When InGa5N4As2 [Cm] is calculated with HSE12s, the density of states N(E) averaged over approximately E<sub>F</sub> ± 0.4 eV is 0.031 states/eV per atom.
We ran HSE03 on V<sub>Ba</sub>[0] (site 1 of 3) in ordered Ba<sub>0.75</sub>Ca<sub>0.25</sub> [C2/m] (periodic cell with 32 atoms) and found that its density of states N(E) averaged over approximately E<sub>F</sub> ± 0.4 eV is 1.501 states/eV per atom.
When RbHg [P-1] is calculated with DFT (LDA), the density of states N(E) averaged over approximately E<sub>F</sub> ± 0.4 eV is 0.543 states/eV per atom.
When Zr5TaGe4 [P4/m] is calculated with OFR2, the density of states N(E) averaged over approximately E<sub>F</sub> ± 0.4 eV is 0.632 states/eV per atom.
We ran r2SCAN+rVV10 on S<sub>Se</sub>[0] (site 5 of 5) in Hf<sub>5</sub>S<sub>3</sub>Se<sub>5</sub>Te<sub>2</sub> [P3m1] (periodic cell with 45 atoms) and found that its density of states N(E) averaged over approximately E<sub>F</sub> ± 0.4 eV is 0.203 states/eV per atom.
We ran rMS-RPBEl on Mo substituting for Zr (16-fold site) in Zr2CoGa [P21/m] (1 in 16) (remark: doubtful: the average over energy may be far from the value at the Fermi level itself, and can even change the other way) and found that its density of states N(E) averaged over approximately E<sub>F</sub> ± 0.4 eV is 0.804 states/eV per atom.
When Si<sub>i</sub>[0] in La<sub>6</sub>SiP<sub>2</sub>S<sub>3</sub> [C2/m] (periodic cell with 36 atoms) is calculated with DFT-PBEsol (remark: doubtful: it relaxed to a cell whose proportions differ from the given one's by over 8%), the density of states N(E) averaged over approximately E<sub>F</sub> ± 0.4 eV is 0.388 states/eV per atom.
We ran DFT (r2SCAN) on Cu<sub>Co</sub> in L21 MnCo<sub>2</sub>Al (25% Cu doping) and found that its density of states N(E) averaged over approximately E<sub>F</sub> ± 0.4 eV is 0.346 states/eV per atom, its spin polarization near the Fermi level is 31.24 %, its total spin magnetic moment of the cell is 9.982 μB and its highest spin magnetic moment among all atomic sites is 3.338 μB.
We ran DFT-PBEsol on Zn<sub>Ga</sub> in YPd<sub>3</sub>Ga<sub>4</sub> [P4/mmm] (1-in-16 replacement) and found that its density of states N(E) averaged over approximately E<sub>F</sub> ± 0.4 eV is 0.473 states/eV per atom.
When americium antimonide [R-3m] is calculated with DFT-PBEsol (remark: doubtful), the density of states N(E) averaged over approximately E<sub>F</sub> ± 0.4 eV is 2.256 states/eV per atom.
We ran DFT (r2SCAN) on Al<sub>5</sub>GaN<sub>2</sub>As<sub>4</sub> [Cm] and found that its density of states N(E) averaged over approximately E<sub>F</sub> ± 0.4 eV is 0.090 states/eV per atom.
We ran DFT (r2SCAN) on Cl<sub>O</sub> (site 2 of 3) in Ba<sub>2</sub>Ir<sub>3</sub>O<sub>8</sub> [C2/m] (1-in-16 replacement) (remark: doubtful: the average over energy may be far from the value at the Fermi level itself, and can even change the other way) and found that its density of states N(E) averaged over approximately E<sub>F</sub> ± 0.4 eV is 0.390 states/eV per atom.
When Zr3V3C [Fd-3m] is calculated with vdW-DF2, the density of states N(E) averaged over approximately E<sub>F</sub> ± 0.4 eV is 1.252 states/eV per atom.
We ran SOGGA on Mn<sub>2</sub>AgAuCu<sub>2</sub>Al<sub>2</sub> [P-4m2] (remark: doubtful) and found that its density of states N(E) averaged over approximately E<sub>F</sub> ± 0.4 eV is 0.348 states/eV per atom and its spin polarization near the Fermi level is -20.02 %.
When YNi<sub>4</sub>GaAl<sub>2</sub> [R-3m] is calculated with N12 (remark: doubtful: the average over energy may be far from the value at the Fermi level itself, and can even change the other way), the density of states N(E) averaged over approximately E<sub>F</sub> ± 0.4 eV is 0.534 states/eV per atom.
We ran DFT (LDA) on V<sub>Cr</sub>[0] in Cr<sub>4</sub>GeSe<sub>8</sub> [F-43m] (periodic cell with 26 atoms) and found that its density of states N(E) averaged over approximately E<sub>F</sub> ± 0.4 eV is 0.346 states/eV per atom, its spin polarization near the Fermi level is 65.73 %, its total spin magnetic moment of the cell is 16.84 μB and its highest spin magnetic moment among all atomic sites is 3.066 μB.